compound	space group	system	method	remark	result
low-cristobalite SiO<sub>2</sub>(101) carrying 4.9 single (Q³) SiOH groups per 100 Å²	-	reaction O-H* + Al(iBu)3 → O-Al(iBu)2* + isobutane (first ligand exchange), cell area 1.63 nm²	r2SCAN+rVV10	-	length of the new Al-O bond in the product 1.75 Å
monoclinic hafnium dioxide	P2<sub>1</sub>/c, no. 14	Ca-on-Hf substitution neighboring interstitial F (Ca<sub>Hf</sub>–F<sub>i</sub>), net spin moment: 0 μB for charge -1, 1 μB for charge -2	r²SCAN	the same atoms are lower as another defect; a lower electronic state was found; it has rearranged away from the named sites; one charge is never the lowest (negative U); such values missed their lab check	relaxation energy (charge -1, from the geometry of charge -2) 1.98 eV; Huang Rhys factor (charge -1, from the geometry of charge -2) 38; effective phonon energy (charge -1, along the -1/-2 configuration coordinate) 49 meV; effective phonon energy (charge -2, along the -1/-2 configuration coordinate) 33 meV